DFT results

We ran HSE06-D3(BJ)//r²SCAN+rVV10 on the reaction Zn(py)2* + 2 F* → Zn vacancy + ZnF2(py)2(g) (py = pyridine) at a top Zn atom (originally bonded to 4 F and 1 O) on fluorinated wurtzite ZnO(10-10) with 11.9 F/nm² (lateral cell area of 1.34 nm²) (remark: not checked against measurements; the surface is metastable, as it has a lower form) and found that its desorption energy of the etch product is 3.22 eV.
When the reaction Hf* + 4 F* + 4 HNMe2(g) → Hf vacancy + Hf(NMe2)4(g) + 4 HF(g) at a top Hf atom (originally bonded to 6 F) on (100) surface of HfF4 (lateral cell area of 1.52 nm²) is calculated with rev-vdW-DF2//r²SCAN+rVV10 (remark: r2SCAN+rVV10 missed its lab check on which materials etch), the overall reaction energy per atom removed is 7.25 eV.
When the gas-phase dissociation Sb(OMe)3⁺ → Sb(OMe)2⁺ + OCH3 is calculated with ωB97M-V//ωB97X-D3(BJ) (remark: not checked against measurements), the dissociation energy at 0 K is 1.08 eV.
We ran r²SCAN ΔSCF on r²SCAN+rVV10 geometries on a Hf atom (in C11H13Hf; bonded to 11 C, and to O of the surface) of the adsorbed product of the step O-H* + HfCp2Me2 → O-Hf(C5H5)2Me* + CH4 on hydroxylated (-111) surface of monoclinic HfO2 with 2.3 terminal and 2.3 bridging OH groups per nm² (adsorption density 0.76 nm⁻²) (remark: its lab check passed, but had no case like this; the product may have lower forms; less sure for a transition metal in a compound) and found that its core-level Hf 4f7/2 binding-energy shift (relative to the substrate's own line) is -0.65 eV, its initial-state part of the Hf 4f7/2 shift (relative to the substrate's own line) is -0.52 eV and its final-state (screening) part of the Hf 4f7/2 shift (relative to the substrate's own line) is -0.13 eV.